Computed values

At the HSE level, a Ge-on-Al substitution adjacent to a S-on-N substitution in AlN (charge +1, spin 1/2, about Cs symmetry, nucleus: Al with 4 N at 1.89 to 1.90 Å, 3.33 Å from the atom with the most spin) (remark: this charge is never the stable one) shows a quadrupole coupling eQVzz/h of ²⁷Al of 1.33 MHz, a field-gradient asymmetry η of 0.20, a net spin on the atom (in its Voronoi cell) of 0.014 electrons, a net s spin on the atom (in its PAW sphere) of 0.004 electrons, a net p spin on the atom (in its PAW sphere) of 0.005 electrons and a net d spin on the atom (in its PAW sphere) of 0.001 electrons. At the DD-PBE0 on HSE06 geometries level, a Be-on-Al substitution in α-Al₂O₃ (space group R-3c) (charge +2, spin 3/2, about C3 symmetry, nucleus: Al with 6 O at 1.83 to 2.00 Å, 2.0 Å from the atom with the most spin) shows a quadrupole coupling eQVzz/h of ²⁷Al of 6.76 MHz and a net spin on the atom (in its Voronoi cell) of -0.016 electrons.